Computed values

Task: estimate the evGW0@r2SCAN result for ZnSe (I-43m).
Answer: onset of strong absorption (10 per μm) 4.090 eV, reflectance at 589 nm 15.05 %, refractive index at 589 nm 2.267, extinction coefficient at 589 nm 0.000, refractive index at 193 nm 2.345 and extinction coefficient at 193 nm 1.047
Measurements on ZnSe (F-43m) find a refractive index of 2.44 (at 2000 nm, 298 K).